DFT results

Crystal & Space group & Case & Theory & Remark & Result & lab value \\
\hline
TaMoN$_{2}$ & P$\bar{3}$m1, #164 & - & LDA & doubtful: it includes the strain energy of another functional's geometry & energy of formation -1.09 eV per atom & - \\
Fe5Ge3 & I4/mcm & - & BEEF-vdW & - & net moment 1.27 μB per atom & Fe5Ge3 (B8_2, P63/mmc): saturation moment per atom 1 μB (0 K) \\
NbCo$_{2}$NiSi$_{5}$ & P3m1, #156 & +1% axial strain in the [1$\bar{1}$00] direction & r²SCAN & - & density of states within about 0.2 eV of the Fermi level 0.214 states/eV per atom; energy relative to the unstrained cell 0.901 meV/atom; uniaxial stress, positive in tension 2.290 GPa & - \\
SrPd$_{3}$Ge & Imma, #74 & - & GGA-PBEsol & without LO-TO splitting & top optical phonon 296 cm⁻¹ & - \\
PdCo6Sn4 & P3m1 & - & PET-OMat-S (machine-learned potential) & - & elastic constant C44 32.58 GPa; Poisson's ratio (Hill average) 0.371; longitudinal speed of sound in a polycrystal 3.987 km/s; transverse speed of sound in a polycrystal 1.805 km/s; elastic Debye temperature 243.2 K & - \\
Ag$_{4}$Sn$_{3}$Se$_{8}$ & R$\bar{3}$m, #166 & -2.4% biaxial (11$\bar{2}$0) strain at constant perpendicular cell length & r²SCAN & - & mean distance to the nearest neighbour 2.625 Å; shortest distance from Sn to its first shell of neighbours 2.699 Å; longest distance from Sn to its first shell of neighbours 2.730 Å & - \\
GaAl$_{2}$Sb$_{3}$ & P3m1, #156 & - & GGA-PBEsol & - & volume 29.1 Å³ per atom & - \\
LiNbIrAl & P42/mmc & - & r²SCAN & - & density 9.024 g/cm³; mean distance to the nearest neighbour 2.672 Å & - \\
VWHfTe6 & P3m1, trigonal & - & MS-PBEl & - & density of states within about 0.2 eV of the Fermi level 0.424 states/eV per atom; spin polarisation near the Fermi level 33.58 %; largest spin moment on one atom 1.614 μB & - \\
CoPdAs & P4/nmm, #129 & with the lattice vectors of CoCuAs & LDA & - & density of states within about 0.2 eV of the Fermi level 0.328 states/eV per atom & - \\
MgCN2 & R-3m & -0.5% biaxial strain in the (11-20) plane & M06-SX & - & theoretical band gap 5.74 eV & - \\
WAs & Pnma & +3% biaxial strain in the (001) plane, other dimensions held & r²SCAN & - & mean distance to the nearest neighbour 2.572 Å; shortest distance from W to its first shell of neighbours 2.572 Å; longest distance from W to its first shell of neighbours 2.791 Å & - \\